DFT results

[BLYP] ZrCo2Sb2 (space group I4/mmm): net moment = 0.24 μB/atom
[DFT (PBEsol)] rhombohedral SrGeCl (space group #166): shear modulus (Hill average) = 10.53 GPa, Young's modulus (Hill average) = 26.32 GPa, elastic constant C11 = 58.59 GPa, elastic constant C12 = 25.92 GPa, elastic constant C13 = 9.00 GPa, elastic constant C33 = 11.21 GPa